Al$_{2}$K$_{2}$SeS$_{3}$ [P1, triclinic]; hybrid DFT (HSE06) (remark: doubtful: it includes the strain energy of another functional's geometry); ΔH$_{mix}$ relative to KAlS$_{2}$ (C2) and KAlSe$_{2}$ (C2): -2.039 meV/atom